Simulation summary

We ran HSE on hydrogen interstitial (H_i) in amorphous Ga2O3 (mean over samples) (remark: a learned potential made the glass; the activation energy is too high, to judge by measurements) and found that its Em (long-range, from the deepest site), q = +1 is 1.37 eV.
When an O atom (bonded to 1 In and 3 Zn; 2.77 Å from the defect) at an O vacancy (charge 0; the missing O was bonded to 3 In and 1 Zn; nearest metals In at 2.0 Å, In at 2.0 Å, In at 2.7 Å, Zn at 2.7 Å and Zn at 2.9 Å) in amorphous InZnO_x (In/Zn = 1/3) is calculated with r²SCAN (remark: not checked against measurements; a learned potential made the glass; it may ionize in a larger cell; with the core hole its sign may differ), the initial-state chemical shift of the O 1s binding energy from its mean in the defect-free film is 0.11 eV and the initial-state ΔBE(O 1s) vs. the same atom without the defect is 0.09 eV.
We ran r²SCAN on Si on Al's site in α-Al2O3 (R-3c) (charge +1) and found that its minimum principal value of the onsite force-constant tensor Φii of the silicon atom is 27.0 eV/Å², its intermediate principal value of the onsite force-constant tensor Φii of the silicon atom is 29.6 eV/Å² and its on-site force constant of Si along the stiffest direction is 29.6 eV/Å².
We ran HSE06-D3//r2SCAN+rVV10 on H2O2 adsorbed on OH-terminated amorphous InGaZnO4 (6.9 OH nm⁻²) (coverage 0.86 per nm², intact) (remark: not checked against measurements; one small patch, and a learned potential made the glass; the surface is metastable, as it has a lower form) and found that its electronic adsorption energy ΔE_ads, exothermic negative is -1.09 eV.
When Cu on Zr's site in monoclinic ZrO2 (P21/c) (charge +1, spin 1, about C1 symmetry, nucleus: Zr with 7 O at 2.07 to 2.19 Å, 4.46 Å from the atom with the most spin) is calculated with PBEsol on HSE06 geometries (remark: hardly checked against measurements for such a metal; a lower, rearranged state exists; the isotropic part lacks core polarization), the ⁹¹Zr anisotropic hyperfine coupling constant b (A∥ = a + 2b) is -0.12 MHz.
When Mo/N-terminated β-Mo2N(001) covered with atomic carbon (1.08 nm² cell) is calculated with optB88-vdW//rev-vdW-DF2 (remark: not checked against measurements), the ΔEf per adsorbate at 0.9 nm^-2 vs. CH4(g) and H2(g), mean is 0.62 eV, the ΔEf per adsorbate at 3.7 nm^-2 vs. CH4(g) and H2(g), mean is 0.72 eV and the ΔEf per adsorbate at 5.6 nm^-2 vs. CH4(g) and H2(g), mean is 0.90 eV.
When the gas-phase dissociative ionization e⁻ + Ru(MeCp)2 → Ru(MeCp)⁺ + MeCp + 2 e⁻ is calculated with ωB97M-V//ωB97X-D3(BJ) (remark: not checked against measurements), the thermochemical threshold Eth(0 K) is 11.41 eV.
When [Al(NMe2)3]2 adsorbed on bare Cu(111) (coverage 0.67 per nm², intact) is calculated with r2SCAN+rVV10, the energy cost of deforming the surface to its adsorbed geometry is 0.30 eV, the E(adsorbate in adsorbed geometry) − E(relaxed free adsorbate) is 1.02 eV, the ΔE_int of the deformed adsorbate and slab is -2.66 eV and the Ec^nl contribution to E_ads is -1.13 eV.
When a surface Si atom (bonded to 3 Si, and to O of the adsorbate; level with the adsorbate-free surface's top heavy atom) beside reacted 2,2,6,6-tetramethyl-3,5-heptanedione (enol) (turned into C11H21O2 (with H from the slab, on Si)) on H-terminated Si(100)-(2×1) (one H per dimer atom) (coverage 0.42 per nm²) is calculated with r2SCAN on r2SCAN+rVV10 geometries (remark: other products may be lower), the ground-state q_Bader(Si) is 0.87 e and the Bader charge of Si with the core hole (hole charge included) is -0.25 e.
When gaseous CoClBr2⁻ (quartet, anion of: dibromochlorocobalt) is calculated with ωB97X-D3(BJ), the harmonic vibrational frequency of mode 1 of 6 (ascending order) is 64 cm-1, the harmonic vibrational frequency of mode 2 of 6 (ascending order) is 78 cm-1, the harmonic vibrational frequency of mode 3 of 6 (ascending order) is 96 cm-1, the harmonic vibrational frequency of mode 4 of 6 (ascending order) is 211 cm-1, the harmonic vibrational frequency of mode 5 of 6 (ascending order) is 294 cm-1 and the harmonic vibrational frequency of mode 6 of 6 (ascending order) is 362 cm-1.
We ran LAK on r2SCAN+rVV10 geometries on 2H-stacked MoS2 (P63/mmc) in which arsenic substitutes for 2.08% of the sulfur atoms (impurity density 7.7×10²⁰ cm⁻³) (bulk layered crystal, periodic array of neutral dopants, at the undoped r2SCAN+rVV10 lattice, no spin-orbit coupling) (remark: not checked against measurements) and found that its Fermi-surface band velocity as a fraction of the undoped band's, corrected for folding by the dopant superlattice is 0.97, its retained spectral weight (unfolded band, Fermi surface) is 90 %, its As character of the band at the Fermi surface is 3.4 % and its fraction of the band on the replaced host atom prior to doping, at the Fermi surface is 0.6 %.
When the reaction Mg-O + HF → Mg-F + H-O of one molecule with one Mg-O bond in amorphous-phase MgSiO3 (at one 2.35 Å bond picked as typical, with the attacked Mg bonded to 6 O, and the leaving O to 1 Si and 3 Mg at angles of 79°, 113° and 126° to the bond) is calculated with r2SCAN+rVV10 (remark: a learned potential made the glass; other bonds change too; the molecule falls apart with no barrier), the zero-point vibrational energy correction to the reaction energy (isolated molecule and bare glass as reactants) is 0.12 eV.
When gaseous AlCl2(SMe) (name: dichloro(methanethiolato)aluminium) is calculated with CCSD(T)//ωB97X-D3(BJ) (remark: not checked against measurements), the vertical IE is 9.84 eV, the adiabatic ionization energy (AIE) is 9.39 eV, the adiabatic electron affinity is 1.06 eV and the VDE of the anion is 2.23 eV.
We ran B2GP-PLYP-D3(BJ)//ωB97X-D3(BJ) on the gas-phase dissociation BHMe → BH + CH3 (remark: not checked against measurements) and found that its bond dissociation energy D_0 is 3.64 eV.
We ran r2SCAN+rVV10 on the reaction Si2Cl6 → Si(SiCl3)Cl2* + Cl* at a full inhibitor layer of (dimethylamino)trimethylsilane (bound by SiMe3(NMe2) → SiC5H14N* + ½ H2; 2.0 per nm²) on bare W(110) surface (1.48 nm² cell) (remark: not checked against measurements; other bonds change too; the inhibitors move aside, over an unknown barrier) and found that its ΔE, separated reactants → adsorbed products is -3.85 eV.
When the N_O defect in a-Ga-Zn-O (Ga/Zn = 1/5) (at an O site originally bonded to Zn at 1.82 Å, Zn at 2.05 Å, Zn at 2.12 Å, Zn at 2.18 Å) is calculated with DD-PBE0 (remark: a learned potential made the glass; not checked against measurements, and a related check on crystals missed; one site in one model), the energy of the oxygen vacancy filling reaction with half a molecule of N2 (defect charge 0 unfilled and -1 filled, Fermi level at the conduction band minimum, negative if favoured) is -0.17 eV and the energy of the oxygen vacancy filling reaction with half a molecule of N2 (defect charge +2 unfilled and -1 filled, Fermi level at the conduction band minimum, negative if favoured) is -1.53 eV.
We ran PBE0-D3(BJ)//ωB97X-D3(BJ) on the vapor-phase conversion of MoOCl3 and SiH(CH3)3 into MoH(O)Cl2 and SiCl(CH3)3 by exchange of ligands (remark: not checked against measurements) and found that its ΔH_rxn at 298 K is -24.9 kJ/mol.
We ran r2SCAN ΔSCF on r2SCAN+rVV10 geometries on an N atom (bonded to 2 C and Si, and to Ti of the surface; one of 2 alike) of intact adsorbed SiMe2(NMe2)2 on clean (100) surface of TiN (coverage 0.86 per nm²) (remark: its lab check passed, but had no case like this) and found that its N 1s CLS in the initial-state approximation, relative to the substrate peak is 1.94 eV.
We ran PBE0-D3(BJ)//ωB97X-D3(BJ) on the vapor-phase oxidative addition reaction between Ir(acac)(CO)2 and CH3CH2I yielding Ir(C2H5)(acac)I(CO)2 (acac: acetylacetonate) (remark: the same calculation in ωB97M-V missed its lab check on activation energies; backside and radical paths weren't searched) and found that its enthalpy of the singlet transition state relative to the separated reactants at 298 K is 163.5 kJ/mol.
When Au_2 on monolayer h-BN (unreacted with the surface) is calculated with HSE06+D3(BJ)//r2SCAN+rVV10 (remark: the same calculation in r2SCAN+rVV10 missed its lab check), the energy of the heaped or upright form less the flat-lying form is -0.49 eV.
When an O atom (neighbours Zn at 1.98 Å (which has 5 O), Zn at 2.02 Å (4 O), In at 2.14 Å (5 O); 2.31 Å from the defect) at interstitial H (charge 0; as H on metal; nearest metals Zn at 1.7 Å, Zn at 2.4 Å, In at 2.8 Å, In at 3.1 Å and Zn at 3.2 Å) in amorphous InZnO_x (In/Zn = 2/1) is calculated with HSE06 on r2SCAN geometries (remark: a learned potential made the glass; the structure isn't a minimum in HSE06; this form is never the stable one in HSE06), the site-projected s spin magnetisation (PAW sphere) is 0.007 electrons and the spin-up minus spin-down p occupancy of the atom's PAW sphere is 0.146 electrons.
When F⁻ attack on Si(CH2SiH3)2(OH)-CH2SiH3 (a cluster representing SiC or SiCO) with Si–C cleavage in water (3 further explicit waters, etchant at 1 mol/L, an alternative to the lowest path found, direct path with no adduct) is calculated with PBE0-D3(BJ)/SMD//B3LYP-D4 (remark: this method missed its lab check), the largest free energy barrier at 25 °C measured from the reactants or any preceding minimum is 151.8 kJ/mol.
When the ionizing collision of an electron with a free ReO2Cl2 molecule producing ReOCl2 + O⁺ + 2e is calculated with r2SCAN-D4//ωB97X-D3(BJ) (remark: not checked against measurements), the thermochemical threshold Eth(0 K) is 19.75 eV.
When the reaction O-H* + HfI4 → O-HfI3* + HI on OH-terminated amorphous SiO2 (4.1 OH nm⁻²) (1.45 nm² cell) is calculated with rev-vdW-DF2//r2SCAN+rVV10 (remark: not checked against measurements; one patch of a glass that a learned potential made; the slab has a lower form), the ΔE, separated reactants → adsorbed products is -0.70 eV, the energy of the separated products relative to the separated reactants is -0.41 eV and the desorption energy of the gaseous by-product is 0.29 eV.
We ran optB86b-vdW on r2SCAN geometries on Ru at an interstitial site (Ru_i) in molybdenum phosphide (P-6m2) (remark: not checked against measurements) and found that its solution energy of Ru relative to bulk Ru is 5.47 eV.
We ran r2SCAN-D4//ωB97X-D3(BJ) on the gas-phase dissociative ionization e⁻ + GaHEt2 → GaHEt + C2H5⁺ + 2 e⁻ (remark: not checked against measurements) and found that its thermochemical threshold Eth(0 K) is 11.01 eV.
When BH2OC(CH3)(CHC(CH3)(O))/Ru(10-11) is calculated with rev-vdW-DF2 (remark: this method missed its lab check on binding energies; some starts fell apart, so it may be short-lived), the harmonic Gibbs free energy of adsorption at 10 Pa and 200 °C is -1.59 eV, the harmonic Gibbs free energy of adsorption at 10 Pa and 300 °C is -1.29 eV and the harmonic Gibbs free energy of adsorption at 10 Pa and 400 °C is -0.99 eV.
We ran harmonic transition-state theory on rev-vdW-DF2 on the reaction CH3CH(CH2)CH3* → CH3C(CH2)CH3* + H* on Al/Ir-terminated IrAl(110) (remark: this method missed its lab check on barriers) and found that its lg(k_fwd/s⁻¹) at 200 °C is 9.1, its lg(k_fwd/s⁻¹) at 300 °C is 9.8, its lg(k_fwd/s⁻¹) at 400 °C is 10.4 and its log10 of the backward rate constant in site⁻¹ s⁻¹ at 300 °C and unit coverages is 3.9.
We ran r²SCAN on the F self-interstitial (F_i) in α-calcium fluoride (charge -1, atom: Ca with 9 F at 2.34 to 2.59 Å, 2.6 Å from the defect) and found that its Ca Bader charge q (ground state) is 1.70 e and its Δq_Bader(Ca) relative to the pristine bulk is 0.01 e.
When the reaction SiH2CH3* → SiH(CH3)* + H* (decomposition of an adsorbed fragment; the group's H moves to a surface Si atom that is three or more bonds from its site, and its Si atom bonds to a surface Ge atom that is two bonds from its site) at the two atoms of one dimer (Si-SiH2CH3 and Si-H) on otherwise clean Si0.5Ge0.5(001)-2×1, strained to the lattice of Si (−2.0%) (2.36 nm² cell) is calculated with transition-state theory on rev-vdW-DF2//r2SCAN+rVV10 (remark: r2SCAN+rVV10 missed its lab check on barriers; a spin crossing wasn't calculated; a state with two lone dangling bonds may have a lower, spin-polarized form; a structure isn't fully relaxed; one random arrangement of the alloy), the log10(k/s⁻¹) from the start of the reaction path at 400 °C is 4.9, the log10(k/s⁻¹) from the start of the reaction path at 600 °C is 6.7, the log10(k/s⁻¹) from the start of the reaction path at 800 °C is 7.9 and the log10(k/s⁻¹) from the start of the reaction path at 1000 °C is 8.7.
When a two-atom system of uncharged As and Tc in free space (lowest electronic state found, positive if the Tc end is positive) is calculated with scalar-relativistic r2SCAN, the electric dipole moment at an internuclear distance of 0.3 Å is -3.60 D, the electric dipole moment at an internuclear distance of 0.35 Å is 0.98 D, the electric dipole moment at an internuclear distance of 0.4 Å is 0.64 D, the electric dipole moment at an internuclear distance of 0.45 Å is 0.03 D, the electric dipole moment at an internuclear distance of 0.5 Å is -1.08 D and the electric dipole moment at an internuclear distance of 0.6 Å is -2.45 D.
When adsorbed H2 on Mo(110) with preadsorbed O at 8.0 atoms/nm² (1.12 nm² cell) is calculated with rev-vdW-DF2, the adsorbate H–H bond length is 0.75 angstrom.